formula & symmetry & case & method & result & experimental value \\
\hline
t-zirconium(IV) oxide & - & at 7.5 GPa & DFT-PBEsol & softest optical mode frequency at q = 0 (negative if unstable) 148.7 cm-1; average high-frequency dielectric constant 5.639; directionally averaged long-wavelength refractive index 2.375; linear birefringence (e-ray index minus o-ray index) -0.096 & ZrO2 (baddeleyite, P21/c) at ambient pressure: size of the birefringence 0.07 (single crystal, at 589 nm); ZrO2 (tetragonal, P42/nmc): refractive index 2.05 (film, visible region, approximate); ZrO2 (tetragonal, P42/nmc) at ambient pressure: electronic permittivity 4.9 (orientation average) \\
trigonal Ta2Zr4CN5 & P3m1 & - & PET-OMat-S (machine-learned potential) & softest optical mode frequency at q = 0 (negative if unstable) 51.42 cm-1 & - \\
tetragonal cadmium monoxide & P4/nmm & - & PBE+D3(BJ) & softest optical mode frequency at q = 0 (negative if unstable) -226.9 cm-1 & - \\
rhombohedral In2GaAl2N5 & R3m & - & PET-OMat-S (machine-learned potential) & softest optical mode frequency at q = 0 (negative if unstable) 64.26 cm-1 & - \\
monoclinic Bi2Sb2Se3Te3 & Cm & - & PET-OMat-S+D3(BJ) (machine-learned potential) & softest optical mode frequency at q = 0 (negative if unstable) 33.87 cm-1 & - \\
orthorhombic CdInGaS4 & P222 & - & DFT-PBEsol & softest optical mode frequency at q = 0 (negative if unstable) 56.73 cm-1; average high-frequency dielectric constant 6.147; directionally averaged long-wavelength refractive index 2.479 & - \\
rhombohedral scandium sesquioxide & R-3c & -2% uniaxial strain along [1-100] & DFT-r2SCAN & softest optical mode frequency at q = 0 (negative if unstable) 208.4 cm-1 & - \\
monoclinic KNaH4N2 & Pm & - & PET-OMat-S (machine-learned potential) & softest optical mode frequency at q = 0 (negative if unstable) -231.6 cm-1 & - \\